[HSE06] PtCuGaAl (F-43m) (remark: without LO-TO splitting): ω_max(Γ) = 255 cm^-1
[vdW-DF-cx] LaLi3Al2 (P6/mmm) (remark: without LO-TO splitting): ω_max(Γ) = 467 cm^-1